DFT results

r2SCAN on r2SCAN+rVV10 geometries predicts that an I atom (bonded to 2 Zn of the surface) of reacted SiH2I2 (split into H2ISi (on O and Zn) and I (on Zn)) on ZnO(10-10) (wurtzite, clean surface) (adsorbed at an areal density of 0.75/nm²) (remark: other products may be lower) has a net Bader charge of the iodine atom in the ground state of -0.43 e, a Bader charge on I in the core-hole state, including the charge of the hole of 0.15 e and a change in adsorbate Bader electron population from the ground state to the core-hole state (overestimates electron transfer) of 0.36.